First-principles data

With ωB97M-V//ωB97X-D3(BJ), we obtain for the insertion channel of the gas-phase SiH2 + RuCl4 reaction leading to Ru(SiH2Cl)Cl3 (remark: this method missed its lab check on transition metals' reaction enthalpies; a ground state's spin is unsure) a heat of reaction ΔH at 298 K of -367.1 kJ mol⁻¹, a Gibbs free energy change for the reaction at 100 °C and 1 bar of -315.9 kJ mol⁻¹, a Gibbs free energy change for the reaction at 200 °C and 1 bar of -301.9 kJ mol⁻¹, a Gibbs free energy change for the reaction at 300 °C and 1 bar of -287.9 kJ mol⁻¹ and a Gibbs free energy change for the reaction at 400 °C and 1 bar of -274.0 kJ mol⁻¹.
With r²SCAN+rVV10, we obtain for the band of the bend of OH bonded to Al (mixed with the antisymmetric Al-O stretch of OH bonded to three Al; the lower in wavenumber of 2 such; one mode per cell) on Al2O3 (amorphous, surface OH: 7.2 nm⁻²) (1.1 nm² supercell) (remark: not checked against measurements; one small patch, and a learned potential made the glass; less sure, as it couples to atoms that were held) an infrared intensity per cell for polarization perpendicular to the surface of 46 km/mol.
With r²SCAN, we obtain for layered hexagonal (held flat) AlN with Mg on 8.33% of the cation sites and Hf on 8.33% of the cation sites (clamped to the wurtzite phase's (0001) plane at -2% biaxial strain, one quasi-random Al40Mg4Hf4N48 cell) (remark: not checked against measurements) an energy relative to the wurtzite film of 478.7 meV per formula unit.
With r²SCAN on HSE06 geometries, we obtain for the Ti_Hf-Sc_Hf associate in ferroelectric orthorhombic HfO2 (charge 0, spin 1/2, about C1 symmetry, nucleus: Hf with 7 O at 2.02 to 2.30 Å, 2.3 Å from the atom with the most spin) (remark: a lower, rearranged state exists; the electron may be partly the host's own) a spin-up minus spin-down electron count in the atom's Voronoi cell of -0.010 electrons.
Calculations on the Na_i-Zn_Si associate in diamond cubic Si (charge 0, spin 1/2, about Cs symmetry, nucleus: Zn with 4 Si at 2.29 to 2.71 Å and 1 Na at 2.50 Å, part of the defect, 2.71 Å from the atom with the most spin) with PBEsol on HSE06 geometries (remark: probably depends on the cell's size; the isotropic part lacks core polarization) yield a ⁶⁷Zn isotropic hyperfine interaction A_iso of 4.16 MHz and an axial component (A∥ − A_iso)/2 of the ⁶⁷Zn hyperfine tensor of 4.82 MHz.
With HSE06, we obtain for Sc on Si's site next to vanadium (V, which isn't a vacancy) on Si's site in 4H-SiC [P63mc] (on the quasi-cubic site of Si and the quasi-cubic site of Si, net spin 1 μB at charge -1 and 2 μB at charge -2) (remark: the pair isn't bound at some charges) a configuration coordinate displacement ΔQ for the -1/-2 transition of 0.74 amu^½ Å and a largest atom displacement on changing charge state, -1/-2 of 0.12 Å.
With r²SCAN+rVV10, we obtain for a C atom (in C3H9O4Si; bonded to 3 H and Si) of the adsorbed product of the step O-SiHMe(OEt)* + O3 → O-SiMe(OEt)(OOOH)* (earlier: SiHMe(OEt)2 binds at O-H and loses OEt as EtOH) on (101) face of alpha-cristobalite SiO2 carrying 4.9 hydroxyls per square nanometre as single silanols (adsorbate coverage of 0.61 per nm²) (remark: the product may have lower forms) a d(C–H) of 1.09 Å, a d(C–Si) of 1.83 Å and a height z (z = 0 at the top heavy atom of the adsorbate-free surface) of 2.4 Å.
With r²SCAN+rVV10, we obtain for a Cl atom (in Cl3H3N2W; bonded to W; one of 3 alike) of the adsorbed product of the step N-WCl4* + N2H4 → N-WCl3(NHNH2)* + HCl (earlier: WCl5 binds at N-H and loses Cl as HCl) on β-Si3N4(0001) slab terminated by 6.0 NH2 and 6.0 NH per square nanometer of surface (adsorbate coverage of 0.67 per nm²) (remark: the product may have lower forms) a d(Cl–W) of 2.37 Å and a height z (z = 0 at the top heavy atom of the adsorbate-free surface) of 2.3 Å.